First-principles data

Task: estimate the PBE0-D3(BJ) result for the gas-phase reaction Ti(OtBu)4 + NH3 → Ti(NH2)(OtBu)3 + tBuOH (remark: not checked against measurements).
Answer: ΔrH(298 K) 74.5 kJ mol⁻¹ and reaction entropy change at 298 K, 1 bar 46 J/(mol K)

Q: What does PBEsol give for cubic copper [Fm-3m] ((111)[11-2] shear at a constant hydrostatic pressure of 4 GPa, other stress components relaxed, stress and strain relative to the hydrostatic state)?
A: The shear stress based on instantaneous area at a shear strain γ of 1.4% is 0.56 GPa, the shear stress based on instantaneous area at a shear strain γ of 3.5% is 1.27 GPa, the shear stress based on instantaneous area at a shear strain γ of 7% is 2.12 GPa, the shear stress based on instantaneous area at a shear strain γ of 10.5% is 2.57 GPa, the shear stress based on instantaneous area at a shear strain γ of 12.2% is 2.64 GPa and the shear stress based on instantaneous area at a shear strain γ of 14% is 2.65 GPa.

Task: estimate the ωB97M-V//ωB97X-D3(BJ) result for gaseous OsO2Cl2 (name: dichlorodioxoosmium) (remark: not checked against measurements; unsure, as CCSD(T) disagrees).
Answer: anion VDE 3.28 eV

Task: estimate the r²SCAN result for a substitutional Mo impurity at the Ga site in gallium(III) phosphide (charge state +1, 2 unpaired electrons).
Answer: nearest-neighbor Mo–P distance (4 P atoms) 2.37 angstrom and Mo–P bond-stretching stiffness for each of the 4 P atoms closest to Mo 9.5 eV/Å²

Q: What does rev-vdW-DF2 give for CH3O adlayer on Si-terminated NbSi2(10-12) (supercell area of 1.53 nm²) (remark: the surface itself rearranges)?
A: The work function at a coverage of 7.8 per nm² is 2.75 eV, the mean net charge per adsorbate from Bader analysis, coverage 7.8 per nm² is -0.83 e, the work function at a coverage of 8.5 per nm² is 2.76 eV, the mean net charge per adsorbate from Bader analysis, coverage 8.5 per nm² is -0.83 e, the work function at a coverage of 9.1 per nm² is 2.68 eV and the mean net charge per adsorbate from Bader analysis, coverage 9.1 per nm² is -0.82 e.

Q: What does r2SCAN-D4/SMD//B3LYP-D4 give for the aqueous cleavage of the Si-H bond of SiH(SiH3)2-H (a cluster model of silicon) by acid hydrolysis with H3O⁺ (direct mechanism with no adduct intermediate, 3 additional explicit waters, etchant concentration 1 mol/L) (remark: this method missed its lab check; probably too high, as the hydronium must stay beside the bond)?
A: The maximum Gibbs energy rise from the reactants or any minimum to a later transition state at 25 °C is 127.1 kJ mol⁻¹ and the log10 of the reaction rate per bond in 1/s from the Eyring equation at 25 °C with 1 M etchant is -9.5.

Q: What does r2SCAN+rVV10 give for an (100)-oriented 180° domain boundary in polar orthorhombic HfO2, space group Pca2_1 (at +2% biaxial strain transverse to the polar axis, keeping the tetragonal pattern with the polar layers in register)?
A: The average hafnium bond length within a domain is 2.163 angstrom, the mean Hf bond length at the domain wall is 2.160 angstrom and the average bond distance around Hf in the transition state of domain-wall migration is 2.175 angstrom.

Q: What does r2SCAN+rVV10 give for H2O adsorbed on a diamond (111) slab with each outermost C capped by one H (molecular adsorption, coverage 1.14 nm⁻²)?
A: The distortion energy of the surface on adsorption is 0.00 eV, the deformation energy of the adsorbate is 0.00 eV, the interaction energy of adsorbate and substrate frozen in their adsorbed geometries is -0.13 eV, the non-local van der Waals contribution to the adsorption energy is -0.07 eV, the adsorption-induced change in zero-point energy is 0.02 eV and the highest adsorbate harmonic frequency is 3883 cm⁻¹.